Computed values

* cubic YScIr6B (F-43m): HSE06 bulk modulus B 262 GPa
* ferroelectric LiTaO3: SevenNet-l3i5+D3(BJ) (machine-learned potential) bulk modulus B 128 GPa [measured: bulk modulus = 124.6 GPa (single crystal, 298 K, constant E, Reuss value from measured single-crystal elastic constants)]
* monoclinic Al6As5Se (C2/m): r²SCAN bulk modulus B 90 GPa
* monoclinic Pb8S2Te5Se (P2/m): GFN1-xTB (tight binding) bulk modulus B 101 GPa
* orthorhombic La2PTe (Pmmn): PET-OMAD-S (machine-learned potential) bulk modulus B 63 GPa
* trigonal BaSrS2O8 (P-3m1): PBEsol bulk modulus B 52 GPa
* orthorhombic Sc2PtNiZn4 (Amm2): PET-OMat-S (machine-learned potential) bulk modulus B 100 GPa
* tetragonal CaLa2Zn3 (P4/mmm): PBEsol bulk modulus B 45 GPa
* monoclinic Sn2SSe3 (P2/m): PET-OMAD-S+D3(BJ) (machine-learned potential) (remark: doubtful: it relaxed to a cell whose proportions differ from the given one's by over 8%) bulk modulus B 44 GPa
* hexagonal Mn4ZnGaC2 (P-6m2): r²SCAN (remark: doubtful) bulk modulus B 142 GPa
* monoclinic Mg2SiGeO6 (C2/m): rigid-ion Morse (force field) bulk modulus B 203 GPa
* tetragonal La2Ni4P3 (I-4m2): PBEsol bulk modulus B 143 GPa
* monoclinic LaZnIn (C2/m): r²SCAN bulk modulus B 55 GPa
* Sc3BiSe6 (P21/m): PET-OMat-S (machine-learned potential) bulk modulus B 54 GPa
* trigonal HfZrMoS6 (P312): rev-vdW-DF2 bulk modulus B 43 GPa
* rhombohedral Ga7N3Sb4 (R3): PET-OMAD-S (machine-learned potential) bulk modulus B 83 GPa